Simulation summary

N-vacancy defect near the interface between Si3N4 and Si(111), 3.6 Å into the amorphous Si3N4 from interface 2, at a site bonded to 3 Si | HSE06 (remark: one site in one model; one charge is only metastable; the glass itself may hold the carrier; includes a wider rearrangement of the stack; its rebonding leaves an atom further out short of a bond; not converged with the cell's size; this method missed its lab check; includes rebonding) | 1D configuration coordinate offset ΔQ, charge states +3/+1 14.0 amu^½ Å
fcc Cu(111)/TaN(111)/fcc Cu(111) junction with 3 atomic layers of Ta-terminated rock-salt TaN, listed from the bottom up, matched at 13:9:13 surface cells, strained by up to 1.5%, each crystal's close-packed rows turned from the last one's by 14° then 14°, the two leads twinned | r²SCAN (remark: an idealized interface) | interlayer distance from the TaN to the overlying Cu 2.20 Å | shortest interfacial N-Cu distance, TaN to top Cu 3.48 Å | shortest interfacial Ta-Cu distance, TaN to top Cu 2.47 Å
B1 zirconium nitride, H_i migration, path: the lowest for long-range travel | PBEsol (remark: not checked against measurements) | migration energy barrier 1.33 eV | migration volume (positive if pressure raises the barrier) 1.8 Å3 | minimum ∂Em/∂ε_biax over orientations, (001) plane, tensile strain positive -127 meV/% | strain derivative of the migration barrier for biaxial strain in the (001) plane (tensile positive), maximum over orientations -9 meV/% | lowest (signed) strain coefficient of the migration energy among orientations, under uniaxial tension along [100] -53 meV/% | max. dE_m/dε over orientations (uniaxial stress ∥ [100], tensile ε > 0) 46 meV/%
amorphous multicomponent oxide with In, Ga and Zn cations in a mole ratio of 10:1:1, O atom (bonded to 4 In; 3.49 Å from the defect) at interstitial H (charge -1; as a hydroxyl; nearest metals In at 2.6 Å, In at 2.6 Å, In at 2.8 Å, In at 2.9 Å and In at 3.0 Å) | HSE06 on r²SCAN geometries (remark: such values missed their lab check; a learned potential made the glass; it may ionize in a larger cell; metals trap two of the electrons, and in HSE06 such forms are almost never as stable as charge +1; includes a lasting rearrangement of the glass) | nuclear quadrupole coupling constant C_Q of ¹⁷O -1.83 MHz
180° domain boundary on (10-10) in wurtzite Al0.954Sc0.046N, the zigzag inversion boundary IDB*, one random arrangement of 216 sites | r²SCAN+rVV10 (remark: not checked against measurements) | domain wall formation energy per unit area 234 mJ/m² | average activation energy per unit wall area for moving a flat domain wall by one step 524 mJ/m²
pre-reactive complex for the protonolysis reaction AlCl3 + HCOOH → Al(HCOO)Cl2 + HCl in the gas phase, singlet | PBE0-D3(BJ)//ωB97X-D3(BJ) (remark: not checked against measurements) | enthalpy at 298 K with respect to the infinitely separated reactants -137.3 kJ/mol
Si(001)-2×1 with adsorbed H on all spectator sites, band of the antisymmetric Si-H stretch of SiH3 bonded to Ge (4 modes per cell) at the reacting site after the step Si2H6(g) → SiH3* + SiH3* (at neighbouring atoms of two dimers in one row (bare Ge and bare Ge)), 2.4 nm² cell | PBEsol (remark: not checked against measurements; the product may have lower forms) | surface-normal component of the infrared intensity per cell 14 km/mol
B-site Ta substitutional in a freestanding hexagonal BN sheet | rev-vdW-DF2 (remark: the electrons may not be bound; the conduction band edge is a weakly bound state; such values missed their lab check) | (0/−) thermodynamic transition level below the conduction band edge 0.08 eV